First-principles data

crystal; symmetry; case; functional; ionization potential [eV]
orthorhombic ZnMg2As2 (100) surface; Fdd2; -; r²SCAN+rVV10; 5.10
monoclinic B6O7N5H11 (10-1) surface; P2_1; -; r²SCAN+rVV10; 6.29
orthorhombic IrAsS (001) surface; Pbca; -; r²SCAN+rVV10; 5.62
trigonal UPb2BaRb2O9 (10-10) surface; P-3m1; -; DFT-r2SCAN; 6.61
PbGdFeTiO6; Pc; (010) surface; DFT-r2SCAN; 5.67
tetragonal ordered In0.25Al0.75As (102) surface; I-42m; -; DFT-r2SCAN; 5.53
monoclinic Co2MgO4 (111) surface; P2/m; spin-restricted; DFT-r2SCAN; 4.61
orthorhombic Sn3HfO8 (010) surface; Cmmm; -; DFT-r2SCAN; 7.74
trigonal SnScSe3 (0001) surface; P-31m; -; r²SCAN+rVV10; 5.87
trigonal PdZnO3 (0001) surface; P-31c; -; r²SCAN+rVV10; 6.65
beta-Ga2O3 (100) surface; -; -; DFT-r2SCAN; 7.31
orthorhombic VF2 (110) surface; Pbcn; -; DFT-r2SCAN; 3.81
tetragonal CdAsP (001) surface; P4_12_12; -; DFT-r2SCAN; 4.78
monoclinic ZnSi2PN5 (010) surface; Cm; -; DFT-r2SCAN; 5.73
monoclinic OsAsSe (100) surface; P2_1/c; -; r²SCAN+rVV10; 5.23
tetragonal BiBa2O4 (110) surface; I4/mmm; -; DFT-r2SCAN; 4.78